{"compound": "SrCaMoWO8", "space_group": "I-4", "system": "+3% equibiaxial strain in (001)", "method": "HSE06@PBE", "calculated electronic band gap [eV]": 5.56}